Within ωB97M-V//ωB97X-D3(BJ), gaseous WO2F (name: fluorodioxotungsten) is found to have a W 5d character of the added electron's orbital in the geometry-optimised anion of 56 %, a W 6s character of the added electron's orbital in the geometry-optimised anion of 40 % and a r.m.s. radius of the attached electron's orbital in the geometry-optimised anion of 1.6 Å.